Within r2SCAN meta-GGA, a (211) slab of Y$_3$AlN in Pm$\bar{3}$m, no. 221 is found to have a work function of 2.87 eV. Within DFT-LDA, a (131) slab of Sc$_6$N$_5$ in C2/m, no. 12 is found to have a work function of 3.00 eV. A (212) slab of Ti$_2$CrRh in P4/mmm, no. 123 was studied in r2SCAN meta-GGA, where its work function equals 3.85 eV. Within r2SCAN meta-GGA, the (131) surface of Hf5ZrN6 in C2/m is found to have a work function of 2.15 eV. A (11$\bar{2}$) slab of SrPd$_3$P$_2$ in C2/m, no. 12 was studied in RPBE, where its work function equals 3.65 eV. A (110) slab of V$_6$FeAl in Pm$\bar{3}$, no. 200 was studied in r2SCAN meta-GGA, where its work function equals 4.03 eV. Within r2SCAN meta-GGA, a (111) slab of Fe$_6$CoAl in P4/mmm, no. 123 is found to have a work function of 4.20 eV. Within r2SCAN meta-GGA, a (10$\bar{1}$0) slab of Fe$_8$Al in R$\bar{3}$, no. 148 is found to have a work function of 4.77 eV.